Within GGA-PBEsol, Sn3SiO8 [P2] is found to have a mixing enthalpy with respect to Pbcn SnO₂ and Pbcn SiO₂ of 57.83 meV per atom.